Calculated properties

1. monoclinic TlBiO₂ in Pm: rev-vdW-DF2 net magnetization 0.00 Bohr magnetons per atom
2. monoclinic Bi₃Co₂NbO₉ in P2₁/c: r²SCAN+U net magnetization 0.00 Bohr magnetons per atom